r2SCAN on HSE06 geometries run on monoclinic ZrO2 (space group P21/c), Ge on Zr's site next to Mg on Zr's site, charge -1, spin 1/2, about C1 symmetry, nucleus: Zr with 7 O at 2.09 to 2.21 Å, 3.12 Å from the atom with the most spin (remark: this charge is never the stable one; the isotropic part is numerically unsure by about 3 MHz; the isotropic part lacks core polarization; in a test radical the isotropic part was over 25% off the all-electron value) finished: isotropic ⁹¹Zr hyperfine coupling a = 5.05 MHz
r2SCAN on HSE06 geometries run on zirconium(IV) silicate (space group I41/amd), O-site vacancy complexed with F substituting for O (V_O–F_O), charge 0, spin 1/2, about Cs symmetry, nucleus: Zr with 7 O at 2.08 to 2.29 Å and 1 F at 2.09 Å, 4.37 Å from the atom with the most spin (remark: hardly checked against measurements for such a metal; this charge is never the stable one; much of the isotropic part may be the PAW potential's error; the isotropic part is numerically unsure by about 3 MHz; the orbital term is left out, and may be large; the isotropic part lacks core polarization; in a test radical the isotropic part was over 25% off the all-electron value) finished: isotropic ⁹¹Zr hyperfine coupling a = -8.77 MHz